Simulation summary

hafnium vanadium fluoride (HfV₂F₈) [C2/m, No. 12] was studied in r²SCAN+U, where its one-dimensional r.m.s. amplitude of vibration of hafnium atoms at 0 K equals 0.032 Å, its one-dimensional r.m.s. amplitude of vibration of vanadium atoms at 0 K equals 0.042 Å and its one-dimensional r.m.s. amplitude of vibration of fluorine atoms at 0 K equals 0.065 Å.
strontium iodide (SrI₂) [Pnma, No. 62] was studied in r²SCAN+rVV10, where its one-dimensional r.m.s. amplitude of vibration of strontium atoms at 0 K equals 0.049 Å and its one-dimensional r.m.s. amplitude of vibration of iodine atoms at 0 K equals 0.047 Å.
Within r2SCAN, SrPdAsO6 [P312] is found to have a one-dimensional r.m.s. amplitude of vibration of strontium atoms at 0 K of 0.042 Å, a one-dimensional r.m.s. amplitude of vibration of palladium atoms at 0 K of 0.031 Å, a one-dimensional r.m.s. amplitude of vibration of arsenic atoms at 0 K of 0.036 Å and a one-dimensional r.m.s. amplitude of vibration of oxygen atoms at 0 K of 0.056 Å.
Within r2SCAN, GeO₅Y₂ [Pnma, No. 62] is found to have a one-dimensional r.m.s. amplitude of vibration of yttrium atoms at 0 K of 0.034 Å, a one-dimensional r.m.s. amplitude of vibration of germanium atoms at 0 K of 0.033 Å and a one-dimensional r.m.s. amplitude of vibration of oxygen atoms at 0 K of 0.054 Å.
ordered In₀.₂₅Ga₀.₇₅Sb [P4̄3m, No. 215] was studied in r²SCAN+rVV10, where its one-dimensional r.m.s. amplitude of vibration of indium atoms at 0 K equals 0.042 Å, its one-dimensional r.m.s. amplitude of vibration of gallium atoms at 0 K equals 0.046 Å and its one-dimensional r.m.s. amplitude of vibration of antimony atoms at 0 K equals 0.039 Å.
magnesium aluminum chloride (MgAl₂Cl₈) [C2/c, No. 15] was studied in r²SCAN+rVV10, where its one-dimensional r.m.s. amplitude of vibration of magnesium atoms at 0 K equals 0.065 Å, its one-dimensional r.m.s. amplitude of vibration of aluminum atoms at 0 K equals 0.059 Å and its one-dimensional r.m.s. amplitude of vibration of chlorine atoms at 0 K equals 0.066 Å.
neodymium holmium sulfide (NdHo₃S₆) [P2₁/m, No. 11] was studied in r2SCAN, where its one-dimensional r.m.s. amplitude of vibration of neodymium atoms at 0 K equals 0.035 Å, its one-dimensional r.m.s. amplitude of vibration of holmium atoms at 0 K equals 0.034 Å and its one-dimensional r.m.s. amplitude of vibration of sulfur atoms at 0 K equals 0.050 Å.
Within r2SCAN, LaAu3Sc4O12 [Im-3] is found to have a one-dimensional r.m.s. amplitude of vibration of lanthanum atoms at 0 K of 0.033 Å, a one-dimensional r.m.s. amplitude of vibration of gold atoms at 0 K of 0.027 Å, a one-dimensional r.m.s. amplitude of vibration of scandium atoms at 0 K of 0.040 Å and a one-dimensional r.m.s. amplitude of vibration of oxygen atoms at 0 K of 0.053 Å.
Within r2SCAN, La₄O₄Se₃ [Amm2, No. 38] is found to have a one-dimensional r.m.s. amplitude of vibration of lanthanum atoms at 0 K of 0.033 Å, a one-dimensional r.m.s. amplitude of vibration of oxygen atoms at 0 K of 0.058 Å and a one-dimensional r.m.s. amplitude of vibration of selenium atoms at 0 K of 0.045 Å.
OsPS [P2₁/c, No. 14] was studied in r2SCAN, where its one-dimensional r.m.s. amplitude of vibration of osmium atoms at 0 K equals 0.024 Å, its one-dimensional r.m.s. amplitude of vibration of phosphorus atoms at 0 K equals 0.040 Å and its one-dimensional r.m.s. amplitude of vibration of sulfur atoms at 0 K equals 0.039 Å.
Within r²SCAN+rVV10, CaSb₄Te₇ [P3̄m1, No. 164] is found to have a one-dimensional r.m.s. amplitude of vibration of calcium atoms at 0 K of 0.053 Å, a one-dimensional r.m.s. amplitude of vibration of antimony atoms at 0 K of 0.044 Å and a one-dimensional r.m.s. amplitude of vibration of tellurium atoms at 0 K of 0.041 Å.
Within r2SCAN, MgPtO3 [R3c] is found to have a one-dimensional r.m.s. amplitude of vibration of magnesium atoms at 0 K of 0.048 Å, a one-dimensional r.m.s. amplitude of vibration of platinum atoms at 0 K of 0.024 Å and a one-dimensional r.m.s. amplitude of vibration of oxygen atoms at 0 K of 0.050 Å.
magnesium manganese gallium oxide (MgMnGa₂O₆) [R3, No. 146] was studied in r²SCAN+U, where its one-dimensional r.m.s. amplitude of vibration of magnesium atoms at 0 K equals 0.048 Å, its one-dimensional r.m.s. amplitude of vibration of manganese atoms at 0 K equals 0.033 Å, its one-dimensional r.m.s. amplitude of vibration of gallium atoms at 0 K equals 0.036 Å and its one-dimensional r.m.s. amplitude of vibration of oxygen atoms at 0 K equals 0.050 Å.
Within r²SCAN+rVV10, C₄H₆CdO₂S₄ [C2/c, No. 15] is found to have a one-dimensional r.m.s. amplitude of vibration of cadmium atoms at 0 K of 0.052 Å, a one-dimensional r.m.s. amplitude of vibration of hydrogen atoms at 0 K of 0.157 Å, a one-dimensional r.m.s. amplitude of vibration of carbon atoms at 0 K of 0.070 Å, a one-dimensional r.m.s. amplitude of vibration of oxygen atoms at 0 K of 0.069 Å and a one-dimensional r.m.s. amplitude of vibration of sulfur atoms at 0 K of 0.061 Å.
Within r²SCAN+U, rubidium potassium nickel fluoride (Rb₂KNi₂F₇) [I4/mmm, No. 139] is found to have a one-dimensional r.m.s. amplitude of vibration of rubidium atoms at 0 K of 0.047 Å, a one-dimensional r.m.s. amplitude of vibration of potassium atoms at 0 K of 0.059 Å, a one-dimensional r.m.s. amplitude of vibration of nickel atoms at 0 K of 0.040 Å and a one-dimensional r.m.s. amplitude of vibration of fluorine atoms at 0 K of 0.065 Å.
Li₂O₁₅P₂U₃ [I4₁/amd, No. 141] was studied in r2SCAN, where its one-dimensional r.m.s. amplitude of vibration of lithium atoms at 0 K equals 0.094 Å, its one-dimensional r.m.s. amplitude of vibration of uranium atoms at 0 K equals 0.029 Å, its one-dimensional r.m.s. amplitude of vibration of phosphorus atoms at 0 K equals 0.041 Å and its one-dimensional r.m.s. amplitude of vibration of oxygen atoms at 0 K equals 0.066 Å.
KTe3O6F [R-3] was studied in r2SCAN, where its one-dimensional r.m.s. amplitude of vibration of potassium atoms at 0 K equals 0.066 Å, its one-dimensional r.m.s. amplitude of vibration of tellurium atoms at 0 K equals 0.037 Å, its one-dimensional r.m.s. amplitude of vibration of oxygen atoms at 0 K equals 0.064 Å and its one-dimensional r.m.s. amplitude of vibration of fluorine atoms at 0 K equals 0.077 Å.
Within r2SCAN, B₂Cd₂O₅ [P1̄, No. 2] is found to have a one-dimensional r.m.s. amplitude of vibration of cadmium atoms at 0 K of 0.039 Å, a one-dimensional r.m.s. amplitude of vibration of boron atoms at 0 K of 0.054 Å and a one-dimensional r.m.s. amplitude of vibration of oxygen atoms at 0 K of 0.061 Å.
magnesium iron aluminum silicide (Mg₃FeAl₉Si₅) [P6̄2m, No. 189] was studied in r2SCAN, where its one-dimensional r.m.s. amplitude of vibration of magnesium atoms at 0 K equals 0.064 Å, its one-dimensional r.m.s. amplitude of vibration of iron atoms at 0 K equals 0.036 Å, its one-dimensional r.m.s. amplitude of vibration of aluminum atoms at 0 K equals 0.057 Å and its one-dimensional r.m.s. amplitude of vibration of silicon atoms at 0 K equals 0.053 Å.
Within r²SCAN+rVV10, rubidium potassium beryllium arsenide (Rb₂K₂BeAs₂) [R3̄m, No. 166] is found to have a one-dimensional r.m.s. amplitude of vibration of rubidium atoms at 0 K of 0.058 Å, a one-dimensional r.m.s. amplitude of vibration of potassium atoms at 0 K of 0.073 Å, a one-dimensional r.m.s. amplitude of vibration of beryllium atoms at 0 K of 0.077 Å and a one-dimensional r.m.s. amplitude of vibration of arsenic atoms at 0 K of 0.055 Å.
O₂Pb₂SeSr [P2₁/m, No. 11] was studied in r2SCAN, where its one-dimensional r.m.s. amplitude of vibration of strontium atoms at 0 K equals 0.044 Å, its one-dimensional r.m.s. amplitude of vibration of lead atoms at 0 K equals 0.037 Å, its one-dimensional r.m.s. amplitude of vibration of oxygen atoms at 0 K equals 0.060 Å and its one-dimensional r.m.s. amplitude of vibration of selenium atoms at 0 K equals 0.054 Å.
yttrium palladium bromide (Y₆PdBr₁₀) [P1̄, No. 2] was studied in r²SCAN+rVV10, where its one-dimensional r.m.s. amplitude of vibration of yttrium atoms at 0 K equals 0.042 Å, its one-dimensional r.m.s. amplitude of vibration of palladium atoms at 0 K equals 0.036 Å and its one-dimensional r.m.s. amplitude of vibration of bromine atoms at 0 K equals 0.053 Å.
Within r²SCAN+rVV10, platinum tin selenide (PtSnSe₄) [C2/m, No. 12] is found to have a one-dimensional r.m.s. amplitude of vibration of platinum atoms at 0 K of 0.029 Å, a one-dimensional r.m.s. amplitude of vibration of tin atoms at 0 K of 0.037 Å and a one-dimensional r.m.s. amplitude of vibration of selenium atoms at 0 K of 0.040 Å.
Rb2CoO3 [Cmce] was studied in r²SCAN+U, where its one-dimensional r.m.s. amplitude of vibration of rubidium atoms at 0 K equals 0.051 Å, its one-dimensional r.m.s. amplitude of vibration of cobalt atoms at 0 K equals 0.042 Å and its one-dimensional r.m.s. amplitude of vibration of oxygen atoms at 0 K equals 0.068 Å.
ClErO₃Se [Pnma, No. 62] was studied in r2SCAN, where its one-dimensional r.m.s. amplitude of vibration of erbium atoms at 0 K equals 0.033 Å, its one-dimensional r.m.s. amplitude of vibration of selenium atoms at 0 K equals 0.040 Å, its one-dimensional r.m.s. amplitude of vibration of chlorine atoms at 0 K equals 0.064 Å and its one-dimensional r.m.s. amplitude of vibration of oxygen atoms at 0 K equals 0.064 Å.
Within r2SCAN, SrSc4Si5O17 [P21/m] is found to have a one-dimensional r.m.s. amplitude of vibration of strontium atoms at 0 K of 0.042 Å, a one-dimensional r.m.s. amplitude of vibration of scandium atoms at 0 K of 0.040 Å, a one-dimensional r.m.s. amplitude of vibration of silicon atoms at 0 K of 0.040 Å and a one-dimensional r.m.s. amplitude of vibration of oxygen atoms at 0 K of 0.057 Å.
Within r²SCAN+U, Sr2AlVO5 [Ima2] is found to have a one-dimensional r.m.s. amplitude of vibration of strontium atoms at 0 K of 0.039 Å, a one-dimensional r.m.s. amplitude of vibration of aluminum atoms at 0 K of 0.042 Å, a one-dimensional r.m.s. amplitude of vibration of vanadium atoms at 0 K of 0.038 Å and a one-dimensional r.m.s. amplitude of vibration of oxygen atoms at 0 K of 0.057 Å.
Within r2SCAN, Cs2NbF6 [P-3m1] is found to have a one-dimensional r.m.s. amplitude of vibration of cesium atoms at 0 K of 0.048 Å, a one-dimensional r.m.s. amplitude of vibration of niobium atoms at 0 K of 0.042 Å and a one-dimensional r.m.s. amplitude of vibration of fluorine atoms at 0 K of 0.077 Å.
B₂GeMnO₆ [R3̄, No. 148] was studied in r²SCAN+U, where its one-dimensional r.m.s. amplitude of vibration of manganese atoms at 0 K equals 0.043 Å, its one-dimensional r.m.s. amplitude of vibration of germanium atoms at 0 K equals 0.033 Å, its one-dimensional r.m.s. amplitude of vibration of boron atoms at 0 K equals 0.050 Å and its one-dimensional r.m.s. amplitude of vibration of oxygen atoms at 0 K equals 0.051 Å.
O₆RuTeZn [P4₂nm, No. 102] was studied in r2SCAN, where its one-dimensional r.m.s. amplitude of vibration of zinc atoms at 0 K equals 0.040 Å, its one-dimensional r.m.s. amplitude of vibration of ruthenium atoms at 0 K equals 0.029 Å, its one-dimensional r.m.s. amplitude of vibration of tellurium atoms at 0 K equals 0.027 Å and its one-dimensional r.m.s. amplitude of vibration of oxygen atoms at 0 K equals 0.053 Å.
Within r²SCAN+rVV10, As₄Mg₂SiSn [I4̄, No. 82] is found to have a one-dimensional r.m.s. amplitude of vibration of magnesium atoms at 0 K of 0.061 Å, a one-dimensional r.m.s. amplitude of vibration of tin atoms at 0 K of 0.039 Å, a one-dimensional r.m.s. amplitude of vibration of silicon atoms at 0 K of 0.049 Å and a one-dimensional r.m.s. amplitude of vibration of arsenic atoms at 0 K of 0.044 Å.
L12 CrPt3 [Pm-3m] was studied in r2SCAN, where its one-dimensional r.m.s. amplitude of vibration of chromium atoms at 0 K equals 0.041 Å and its one-dimensional r.m.s. amplitude of vibration of platinum atoms at 0 K equals 0.029 Å.